Calculations on the Si–H bond-breaking reaction of the model silicon cluster SiH(SiH3)2-H with water in the aqueous phase (6 additional explicit water molecules, pure water, associative mechanism) with ωB97M-V/C-PCM//B3LYP-D4 (remark: this method missed its lab check) yield a Gibbs energy barrier at 25 °C (largest rise from the reactants or any minimum reached first) of 121.0 kJ/mol and a log10 of the Eyring rate per bond in s⁻¹ (25 °C, in pure water) of -8.4.
With DFT-PBEsol, we obtain for the band of the bend of OH bonded to Si (mixed with the Si-O stretch of OH bonded to Si; motion of the slab's own bonds; the higher in wavenumber of 2 such; 2 modes per cell) at the reacting site after the step O-SiMe3* + AlCl3 → O-AlCl2* + SiMe3Cl (earlier: SiMe3(NMe2) binds at O-H and loses NMe2 as HNMe2) on alpha-cristobalite SiO2 (101) surface carrying 4.9 × 10¹⁴ single silanols/cm² (cell area 1.6 nm²) (remark: not checked against measurements; the product may have lower forms; rough, from few k-points) an infrared intensity (per cell, summed over both in-plane directions) of 310 km/mol.
Calculations on decohesion at a (0001) layer of tantalum atoms substituting for cobalt in Co in #194 (Ta areal density 4.78 nm⁻², i.e. 1 per 4 in-plane primitive cells, uncharged cell, interlayer spacing 1.98 Å at the cut) with RPBE on rescaled PBEsol geometries (remark: the same calculation in PBEsol missed its lab check) yield a change in the relaxed work of separation per Ta atom (its segregation energy from the crystal to the new surface, negative if it embrittles) of 0.08 eV and a relative change in the relaxed work of separation (from the pure crystal's) of 1.6 %.
Calculations on an O vacancy holding one H in amorphous In-Si oxide (In:Si = 14:1) (averaged across sites) with HSE06 + transition-state theory with r2SCAN prefactors (remark: a learned potential made the glass; not checked against measurements; in r2SCAN it would probably ionise first at some sites) yield a log10 of the lowest-barrier hop's rate per second (charge +1, H moves among the metals, at 100 °C) of -7.3, a log10 of the lowest-barrier hop's rate per second (charge +1, H moves among the metals, at 250 °C) of -1.5 and a log10 of the lowest-barrier hop's rate per second (charge +1, H moves among the metals, at 400 °C) of 1.7.
Calculations on Cu on Si's site in 3C-SiC in F-43m (net spin 3 μB at charge 0 and 2 μB at charge -1) with HSE06 + one-dimensional multiphonon theory (remark: the spin is unsure; the carrier changes its orbital on the way; from an extrapolated curve; other routes probably dominate; such values missed their lab check badly, and real capture can be far faster) yield a direct multiphonon capture cross-section at 150 K (hole capture at charge -1) of 3.1e-20 cm², a direct multiphonon capture cross-section at 450 K (hole capture at charge -1) of 7.8e-20 cm², a direct multiphonon capture coefficient at 300 K (hole capture at charge -1) of 3.3e-13 cm³/s and an activation energy of the capture cross-section near 300 K (hole capture at charge -1) of 0.03 eV.
Calculations on the one-electron reduction of aqueous [Ce(H3SiO4)(H2O)7]³⁺ to [Ce(H3SiO4)(H2O)7]²⁺ (ligand, in any protonation state: silicate) with ωB97M-V/C-PCM//B3LYP-D4 with no outer waters and a literature proton hydration energy (remark: the same calculation in ωB97M-V/SMD missed its lab check) yield a standard reduction potential vs SHE of 2.68 V.
Calculations on the metal atom (of those within 4 Å) whose 1s level changes most at interstitial H (charge +1) in a-In-Ga-O (cation ratio In:Ga = 2:1) with LAK on r2SCAN geometries (remark: such values missed their lab check; a learned potential made the glass; some sites include a lasting rearrangement of the glass) yield a size of the quadrupole coupling C_Q of ⁷¹Ga (mean over 14 sites where that is Ga) of 21.3 MHz, a size of the quadrupole coupling C_Q of ⁷¹Ga (lowest of 14 sites where that is Ga) of 14.5 MHz, a size of the quadrupole coupling C_Q of ⁷¹Ga (highest of 14 sites where that is Ga) of 27.5 MHz, a scatter (1σ) of the size of the quadrupole coupling C_Q of ⁷¹Ga (over 14 sites where that is Ga) of 4.1 MHz, a size of the quadrupole coupling C_Q of ⁷¹Ga (mean over the 7 sites where it's bonded to 4 O) of 19.0 MHz and a size of the quadrupole coupling C_Q of ⁷¹Ga (mean over the 4 sites where it's bonded to 5 O) of 22.7 MHz.
Calculations on the reaction ZrH* + F* + H2(g) → ZrH2* + HF(g) at the added Zr atom (originally bonded to 6 F) on β-ZrF4(100) with one added ZrF4 unit (1.54 nm² surface cell) with RPBE//r2SCAN+rVV10 (remark: not checked against measurements) yield a reaction energy of the ligand's uptake of 2.23 eV.
With r2SCAN+rVV10, we obtain for the reaction HBr(g) → Br(surface) + 1/2 H2(g) on Mo(100) + 5.1 Br/nm² (adsorbed on the bare surface) (0.79 nm² surface cell) (remark: this method missed its lab check; r2SCAN+rVV10's magnetism here may be an artefact) a mean reaction energy (from zero up to this coverage) of -2.72 eV.
Calculations on an In atom (bonded to 6 O; 2.74 Å from the defect) at interstitial H (charge +1; as a hydroxyl; nearest metals In at 2.6 Å, In at 2.7 Å, In at 3.1 Å, In at 3.3 Å and In at 3.4 Å) in glassy In2O3 with HSE06 on r2SCAN geometries (remark: such values missed their lab check, which had only other elements; a learned potential made the glass; includes a lasting rearrangement of the glass) yield a quadrupole coupling C_Q of ¹¹⁵In of -279 MHz.
With binary-encounter-Bethe (BEB) theory on G0W0 levels//ωB97X-D3(BJ), we obtain for gaseous SiF2(NEtMe) (name: (ethylmethylamido)difluorosilicon) (remark: this method missed its lab check) a peak total electron-impact ionization cross section of 15.6 Å².
Calculations on Si2H6 on the Si-terminated (10-12) surface of TaSi2 precovered with 17.7 Ta/nm² (surface cell area 1.53 nm²) with rev-vdW-DF2 (remark: an adsorbed state may be short-lived; it may split as it lands; the layer has a lower arrangement that the search missed) yield a net Bader charge on the adsorbate of -1.23 e, a work function change on adsorption of -0.07 eV and a highest harmonic wavenumber of the adsorbate of 2162 cm-1.